DFT results

| Compound | Symmetry | Theory | Remark | Magnetic moment per atom [μB per atom] |
|---|---|---|---|---|
| Ta₂TiCo₃Te₆ | P31m | r²SCAN+rVV10 | - | 0.0 |
| MgZn2-type Tc₂Sc | - | DFT-r2SCAN | - | 0.0 |
| ordered Sr₀.₂₅Ca₀.₇₅Mn₂O₄ | P1 | r²SCAN+U | - | 0.0 |
| C54 titanium digermanide | Fddd | DFT-r2SCAN | - | 0.0 |
| Ga₄HgAs₄S | R3m | DFT-HSE06 | - | 0.0 |
| Sr2CuTeF3 | P4/nmm | DFT-r2SCAN | - | 0.0 |
| Hf₁₀C₉ | P1̄ | DFT-r2SCAN | - | 0.0 |
| Ta₇Sn₃O₂₀ | C2/c | DFT-PBEsol | - | 0.0 |
| Mg8IrAu7Sn8 | F-43m | DFT-r2SCAN | - | 0.0 |
| Tl16La16RhTi14VO64 | P4mm | r²SCAN+U+rVV10 | - | 0.0 |
| Sc₂YSbO₇ | Cmcm | DFT-r2SCAN | - | 0.0 |
| Cu₅La₄Sr₆Ba₁₀O₁₀N₁₀ | Immm | DFT-PBEsol | - | 0.0 |
| Au₂₀Co₁₈Ge₃ | P3̄ | DFT-r2SCAN | the magnetic order is undecided | 0.8 |
| Nb₁₆CsSi₄Te₁₆ | I4/m | r²SCAN+rVV10 | - | 0.0 |
| PbF₃ | Pmn2₁ | HSE06+D3 | - | 0.0 |
| ThPd₂La₄Te₈ | P2₁ | r²SCAN+rVV10 | - | 0.0 |
| NiCo₄Ge | C2/m | DFT-r2SCAN | - | 1.3 |
| Co₂W₃SiC | Fd3̄m | DFT-r2SCAN | - | 0.4 |
| CdSHBr | P6₃mc | r²SCAN+rVV10 | - | 0.0 |
| TaTi₂LiN₄ | Pmma | DFT-r2SCAN | - | 0.0 |
| TlNi₂GeO₇As | R3̄ | r²SCAN+U+rVV10 | - | 0.0 |
| Sc₂BaS₄ | Pnma | DFT-r2SCAN | - | 0.0 |
| Ta₇Cs₄Se₁₄ | Pm | DFT-r2SCAN | - | 0.0 |
| Ga₃Tl₂Li₃K₄F₁₈ | Immm | DFT-r2SCAN | - | 0.0 |
| La4RhTe3 | P2/c | r²SCAN+rVV10 | the magnetic order is undecided | 0.1 |
| Ge₇Se₁₂F₄ | P4̄ | r²SCAN+rVV10 | - | 0.0 |
| CaOs2B2 | Fddd | DFT-r2SCAN | - | 0.0 |
| Sn₇Ge₁₅IrO₄₈As | P1 | DFT-r2SCAN | - | 0.0 |
| Ge24PN31 | R3m | r²SCANh | - | 0.0 |
| AlTiIr₂ | I4/mmm | DFT-r2SCAN | the magnetic order is undecided | 0.2 |
| Fe₅CuO₉ | P1̄ | r²SCAN+U | - | 0.2 |
| Ni₄B₂P | Pnma | DFT (LDA) | - | 0.0 |